Calculated properties

Calculations on AgPdSi2Zn [C2, #5] with HSE (remark: doubtful) yield an excess enthalpy over a mechanical mixture of C2/m Pd2ZnSi2 and C2/m Ag2ZnSi2 of 7.329 meV/atom.

Calculations on PuAl2 [Fd-3m] with HSE yield a calculated maximum gap around the Fermi energy of 0.237 eV, a calculated energy separation between the highest filled and lowest empty states of 0.237 eV and a largest atomic spin magnetic moment of 5.198 Bohr magnetons. Experiment gives it a band gap of 0 eV (MgCu2 type, metallic, no gap).

Calculations on niobium incorporated on the tantalum sublattice in MgPd9Ta2 [P4/mmm, #123] (substitution level 1/8) with r²SCAN yield an a of 3.930 Å, a c-axis length of 11.81 Å, a mean dopant-site bond length (CN = 12) of 2.773 Å and a volumetric strain based on volume per atom of 0.035 %.

Calculations on the (100) surface of In5P2As3 [I-4m2] (4.2 Å film) with GGA-PBEsol yield an electron affinity (EA) of 3.6 eV.

With r²SCAN+SOC, we obtain for the neutral rhodium vacancy in La2P2PtRh [P3m1, #156] (supercell size: 54 atoms) a density of states within about 0.4 eV of the Fermi energy of 0.379 states/eV per atom.

Calculations on Zn substituting for Pt in RhPt3Al4 [R3] (1 in 12) with r²SCAN+SOC yield a density of states within about 0.4 eV of the Fermi energy of 0.332 states/eV per atom.

Calculations on cobalt incorporated on the ruthenium sublattice (next to 7 Ru and 6 Si) in Ru5Si3 [Pbam, #55] (substitution level 1/20) with HSE03 yield a density of states within about 0.4 eV of the Fermi energy of 0.462 states/eV per atom.

Calculations on tungsten incorporated on the chromium sublattice in hashemite (BaCrO4) (substitution level 1/8) with mBEEF (remark: doubtful: it includes the strain energy of another functional's geometry) yield a ΔE_sub of -1.9 eV.

With GGA-PBEsol, we obtain for a neutral magnesium self-interstitial in MgSc4Y5 [P4/mmm, #123] (40-atom host supercell, chemical potentials taken from the elemental phases) a ΔEf of 1.7 eV.

With r²SCAN+rVV10, we obtain for manganese incorporated on the copper sublattice in chalcopyrite CuInTe2 (substitution level 1/10) (remark: doubtful) a ΔE_sub of 0.1 eV.

Calculations on Ba3Bi2SSr [Immm, #71] with AM05 yield a maximum phonon frequency at Γ (simulation cell) of 298.5 cm⁻¹.

With r²SCAN, we obtain for AsBa6H6Mg6P5 [P31m, #157] a heat of formation of -1.0 eV atom⁻¹.

With GGA-PBEsol, we obtain for La substituting for Ca in CaCo3B2 [P6/mmm] (1 in 6) a density of states within about 0.4 eV of the Fermi energy of 0.517 states/eV per atom.

Calculations on silicon incorporated on the titanium sublattice in C15 Cr2Ti (substitution level 1/8) with optB88-vdW (remark: doubtful: it includes the strain energy of another functional's geometry) yield a ΔE_sub of 0.4 eV.

With vdW-DF2, we obtain for Au substituting for Zn (site 2 of 2) in Rh3Zn [R-3m] (1 in 9) a density of states within about 0.4 eV of the Fermi energy of 1.199 states/eV per atom.

Calculations on Cs2Li2O4Si [P-1, #2] with GGA-PBEsol yield an electron effective mass m* of 0.46 m_e.

Calculations on a neutral hydrogen self-interstitial in K2HN3C3O3 [Cmcm, #63] (supercell size: 24 atoms) with HSE yield a displacement d_max of the most displaced host atom of 0.352 Å.

Calculations on hafnium incorporated on the zinc sublattice in zinc blende TeZn (Hf doping level: 25%) with r²SCAN+D3(BJ) yield a net spin magnetization integrated over the cell of 1.906 Bohr magnetons and a largest atomic spin magnetic moment of 0.966 Bohr magnetons.

Calculations on CaLa3Te4 [P63/mmc, #194] with HSE yield a density of states within about 0.4 eV of the Fermi energy of 0.472 states/eV per atom.

Calculations on Hf5Ru2Ti3 [P1, #1] with r²SCAN yield a Hf–neighbour distance averaged over the 14 closest atoms of 3.102 Å.

Calculations on gallium incorporated on the manganese sublattice (11-fold site) in GeMn2 [P63/mmc, #194] (substitution level 1/24) with GGA-PBEsol yield a ΔE_sub of 0.8 eV.

With MVS, we obtain for CaIr2O6 [P-31m, #162] a density of states within about 0.2 eV of the Fermi energy of 0.465 states/eV per atom, a spin polarization P close to the Fermi level of -92.22 % and a largest atomic spin magnetic moment of 1.100 Bohr magnetons.

With HSE, we obtain for AgCaSb [Pnma, #62] a calculated direct gap Eg,dir of 0.784 eV.

Calculations on a neutral hydrogen interstitial defect in C3GeSi3Sn [P3m1, #156] (48-atom host supercell, chemical potentials taken from the elemental phases) with OFR2 (remark: doubtful: it includes the strain energy of another functional's geometry) yield a ΔEf of 0.3 eV.

With HSE, we obtain for O2S3Sb2Sr2 [C2/m, #12] an a of 13.01 Å, a unit-cell edge length b of 3.896 Å and a c-axis length of 9.508 Å.

With SevenNet-0 (machine-learned potential), we obtain for Co3NiTi4 [Amm2, #38] a maximum phonon frequency at Γ (simulation cell) of 256.1 cm⁻¹.

Calculations on a two-dimensional crystal of BBiCaS4 [C2/m, #12] (1-layer slab) with r²SCAN+D3(BJ) yield an ionization potential of 6.3 eV.

With GGA-PBEsol, we obtain for tin incorporated on the magnesium sublattice in MgRhZnZr [F-43m, #216] (substitution level 1/8) a ΔE_sub of -0.6 eV.

Calculations on P substituting for In in delafossite CuInO2 [R-3m] (1 in 7) with r²SCAN-L yield a calculated maximum gap around the Fermi energy of 0.984 eV and a calculated energy separation between the highest filled and lowest empty states of 0.984 eV.

Calculations on bismuth incorporated on the strontium sublattice in O3SiSr [Pm-3m, #221] (substitution level 1/8) with GGA-PBEsol yield a calculated maximum gap around the Fermi energy of 2.761 eV and a calculated energy separation between the highest filled and lowest empty states of 0.000 eV.

Calculations on Ti2Pd2InBi [I-42d] with r²SCAN yield an a of 6.242 Å, a c-axis length of 12.53 Å, a crystal density of 8.600 g/cm³, a mean nearest-neighbour distance of 2.667 Å and a min. internuclear distance of 2.648 Å.

With SevenNet-l3i5 (machine-learned potential), we obtain for the (11-20) surface of HfTeH2 [R3m] (5.3 Å film) a γ_surf of 0.5 J m⁻².